Simulation summary

MgZrCuAg (space group F4̄3m, no. 216), using the MgZrAuAg cell parameters by LDA → density of states within about 0.2 eV of the Fermi level 0.508 states/eV per atom, mean Fermi velocity 4.555 10⁵ m/s
ScAu₂NiB (space group P4/mmm, no. 123) by PBEsol → density of states within about 0.2 eV of the Fermi level 0.576 states/eV per atom, elastic constant C11 293.2 GPa, elastic constant C12 99.79 GPa, elastic constant C13 93.87 GPa, elastic constant C33 255.4 GPa, elastic constant C44 17.80 GPa
Co2Al2Si (space group P-3m1) by r2SCAN → density of states within about 0.2 eV of the Fermi level 0.589 states/eV per atom, Drude plasma energy (mean over directions) 5.016 eV, Drude plasma energy (in the basal plane) 5.411 eV, Drude plasma energy (along c) 4.115 eV, resistivity times mean free path, ρλ (mean over directions) 9.845 10⁻¹⁶ Ω m², resistivity times mean free path, ρλ (in the basal plane) 8.518 10⁻¹⁶ Ω m²
η-AuSn₄ (space group Ccce, no. 68), biaxially strained by +1.6% in the (010) plane by LDA → density of states within about 0.2 eV of the Fermi level 0.472 states/eV per atom